Simulation summary

crystal & symmetry & theory & formation energy [eV per atom] \\
\hline
ZrIrSi & P-62m, no. 189 & HSE06 hybrid DFT & -1.13 \\